gas-phase reaction Hf(CH3O)(MeCp)2(CH3) + HOSiH2OSiH2OH → Hf(OSiH2OSiH2OH)(CH3O)(MeCp)(CH3) + MeCpH, path: direct proton transfer from the second OH; second reactant: a molecular model of a pair of neighbouring silanols; surface modeled: silica; MeCpH: 1-methylcyclopentadiene; r2SCAN-D4//ωB97X-D3(BJ) (remark: not checked against measurements; part of the path wasn't followed, so the barrier may be higher); transition-state enthalpy at 298 K (relative to the separated reactants, singlet path, step 1 of 2): 7.2 kJ/mol
(0001) LaF3 surface, ligand transfer F* + BF2Cl → Cl* + BF3, which hands Cl to a top La atom (originally bonded to 9 F), 1.33 nm² supercell; transition-state theory on r2SCAN+rVV10 (remark: this method missed its lab check on barriers; a higher saddle may lie on the way; a lower path may exist; the products lie above the transition state); log10 of the rate constant of crossing the barrier in s⁻¹ (from the adsorbed state, 150 °C): 9.3; log10 of the rate constant of crossing the barrier in s⁻¹ (from the adsorbed state, 250 °C): 10.1; log10 of the rate constant of crossing the barrier in s⁻¹ (from the adsorbed state, 350 °C): 10.6
m-HfO2(-111), clean surface, ligand transfer O* + GeF4 → O-GeF3* + F*, which hands F to a top Hf atom (originally bonded to 6 O), 1.31 nm² supercell; r2SCAN+rVV10; zero-point correction to the adsorption energy before reaction: 0.06 eV; zero-point correction to the reaction energy (from the separated reactants to the product): 0.04 eV
the reaction CH3OH* → CH3* + OH* on Rh(211) precovered with 9.4 CO per nm², 1.07 nm² cell; RPBE//rev-vdW-DF2; energy of the transition state relative to the gas-phase reactant: 2.76 eV; energy of the transition state less that on the clean surface, both relative to the gas: 1.37 eV
Al/Mo-codoped HfO2 in the antipolar Pbca phase, 12.5 cation% Al and 6.25 cation% Mo, stress-free, Hf26Al4Mo2O64 SQS supercell, one configuration; r2SCAN+rVV10; mean Bader charge of Al: 2.59 e; mean Bader charge of Hf: 2.73 e; mean Bader charge of Mo: 2.84 e; mean Bader charge of O: -1.36 e
a-SiO2 terminated by OSi(CH3)3 (2.1 nm⁻²) and OH (2.1 nm⁻²), O atom (in C3H6O2; bonded to C, and to Si of the surface) of reacted EtCOOH (turned into C4H9O2 (with CH3 from the slab, on Si)), surface coverage 0.69 nm⁻²; PBEsol ΔSCF on r2SCAN+rVV10 geometries (remark: its lab check passed, but had no case like this; one small patch, and a learned potential made the glass; the surface is metastable, as it has a lower form; other products may be lower); core-level O 1s binding energy (from the vacuum level of the adsorbate-free surface, calibrated to one measured line): 536.59 eV; core-level O 1s binding-energy shift (relative to the substrate's own line): -0.95 eV
reaction CH3CH2OH* → CH3CH2O* + H* on Ru(0001) precovered with 1.3 DMPD per nm², 1.59 nm² cell, dmpd: 2,4-dimethylpentadienyl; harmonic transition-state theory on optB88-vdW//rev-vdW-DF2 (remark: the same calculation in rev-vdW-DF2 missed its lab check on clean surfaces' barriers); log10 of the forward rate constant in s⁻¹ (200 °C): 8.2; log10 of the forward rate constant in s⁻¹ (300 °C): 9.0; log10 of the forward rate constant in s⁻¹ (400 °C): 9.6; log10 of the backward rate constant in s⁻¹ (300 °C, per site at unit coverages): 3.2
amorphous In-Zn-O with In:Zn = 5:1, In atom (bonded to 5 O; 3.37 Å from the defect) at an O vacancy holding one H (charge +1; as H on metal; the missing O was bonded to 2 In and 1 Zn; nearest metals Zn at 1.9 Å, In at 2.2 Å, In at 2.5 Å, Zn at 3.2 Å and In at 3.2 Å); LAK on r2SCAN geometries (remark: such values missed their lab check, which had only other elements; a learned potential made the glass); quadrupole coupling C_Q of ¹¹⁵In: -217 MHz
the aqueous cleavage of the W-O bond of WO2(OH)-OWO2OH (a cluster model of WO3) by H3PO4, 1 further explicit water, etchant at 1 mol/L, a path on which the metal first binds the new group; ωB97M-V/SMD//B3LYP-D4 (remark: this method missed its lab check; includes the metal's uptake of water; the metal may hold too few waters; forms with a further bridge, which can be much lower, were left out); Gibbs energy of the reactant complex relative to the separated reactants (25 °C): -10.1 kJ/mol; Gibbs energy of the first transition state relative to the separated reactants (W-O forms, 25 °C): -9.9 kJ/mol; Gibbs energy of the first intermediate relative to the separated reactants (with the bond whole and a new group other than water on the metal, 25 °C): -28.8 kJ/mol; Gibbs energy of the second transition state relative to the separated reactants (W-O forms, 25 °C): -15.9 kJ/mol; Gibbs energy of the second intermediate relative to the separated reactants (with the bond whole and a new group other than water on the metal, 25 °C): -22.4 kJ/mol; Gibbs energy of the third transition state relative to the separated reactants (W-O breaks, 25 °C): 5.7 kJ/mol
underdense amorphous InGaZnO4 of density 5.53 g/cm³, In atom (bonded to 5 O; 3.72 Å from the defect) at an O vacancy with one H 2.6 Å away (charge -1; as H on metal; the missing O was bonded to 2 In and 1 Zn; the metals nearest to the vacant site are In at 1.5 Å, In at 1.9 Å, Zn at 3.3 Å, Zn at 3.4 Å and Zn at 3.5 Å); r²SCAN (remark: such values missed their lab check, which had only other elements; a learned potential made the glass; the structure isn't a minimum in HSE06; metals trap two of the electrons, and in HSE06 such forms are almost never as stable as charge +1); quadrupole coupling C_Q of ¹¹⁵In: -185 MHz; field-gradient asymmetry η: 0.25
solution-phase equilibrium [Co(C10H13N2O8)(H2O)]⁻ ⇄ [Co(C10H12N2O8)(H2O)]²⁻ + H⁺ (solvent: water), ligand, in any protonation state: ethylenediaminetetraacetate; r2SCAN-D4/SMD//B3LYP-D4 with 12 explicit outer waters (remark: the same calculation in ωB97M-V/SMD missed its lab check; the method's mean absolute error on like measurements is 2.6 log units); pKa at 25 °C: -0.8
gaseous Si3Cl8, name: octachlorotrisilane; G0W0@ωB97X-D3(BJ)//ωB97X-D3(BJ) (remark: not checked against measurements); binding energy of occupied level 14 (counted from the highest, with levels of like energy grouped): 25.6 eV; binding energy of occupied level 15 (counted from the highest, with levels of like energy grouped): 26.5 eV; binding energy of occupied level 16 (counted from the highest, with levels of like energy grouped): 26.8 eV
amorphous 1:1:2 indium-gallium-zinc oxide, In atom (bonded to 6 O at 2.12 to 2.36 Å), pristine, quenched model 8; LAK on r2SCAN geometries (remark: such values missed their lab check, which had only other elements; a learned potential made the glass; the sign means little, as η is near 1); quadrupole coupling C_Q of ¹¹⁵In: -156 MHz
NO on P's site in free-standing monolayer phosphorene; rev-vdW-DF2 (remark: such values missed their lab check); transition level above valence band (0/-1): 1.48 eV; transition level below conduction band (0/-1): -0.70 eV; transition level relative to the vacuum level (0/-1): -3.68 eV
C [Fd-3m], N on C's site, net spin 1 μB at charge 0 and 0 μB at charge -1; DD-r2SCAN (remark: such values missed their lab check); emission width at 0 K (hole capture at charge -1): 0.38 eV
amorphous 1:3:6 indium-gallium-zinc oxide, O atom (bonded to 1 Ga and 2 Zn at 1.81 to 1.94 Å), pristine, quenched model 6; LAK on r2SCAN geometries (remark: such values missed their lab check; a learned potential made the glass); quadrupole coupling C_Q of ¹⁷O: 3.71 MHz